We ran derived from diffusion Monte Carlo on cohesion (with LDA's fixed nodes) and from the RPA on formation and cohesion (on r²SCAN's orbitals) on iodine trifluoride (Pnma, no. 62) and found that its RPA underestimation of the cohesive energy is 0.06 eV per atom.
When NaAl(CO3)2 (R-3, no. 148) is calculated with derived from diffusion Monte Carlo on cohesion (with LDA's fixed nodes) and from the RPA on formation and cohesion (on r²SCAN's orbitals), the RPA underestimation of the cohesive energy is 0.33 eV per atom.
When anti-Ruddlesden–Popper Ca4As2O (I4/mmm, no. 139) is calculated with derived from diffusion Monte Carlo on cohesion (with LDA's fixed nodes) and from the RPA on formation and cohesion (on r²SCAN's orbitals), the RPA underestimation of the cohesive energy is 0.27 eV per atom.
When AlSi2C2N (Cmc21) is calculated with derived from diffusion Monte Carlo on cohesion (with LDA's fixed nodes) and from the RPA on formation and cohesion (on r²SCAN's orbitals), the RPA underestimation of the cohesive energy is 0.30 eV per atom.
When lithium hexafluoroarsenate (R-3, no. 148) is calculated with derived from diffusion Monte Carlo on cohesion (with LDA's fixed nodes) and from the RPA on formation and cohesion (on r²SCAN's orbitals), the RPA underestimation of the cohesive energy is 0.24 eV per atom.
We ran derived from diffusion Monte Carlo on cohesion (with LDA's fixed nodes) and from the RPA on formation and cohesion (on r²SCAN's orbitals) on C8HS (P1, no. 1) and found that its RPA underestimation of the cohesive energy is 0.44 eV per atom.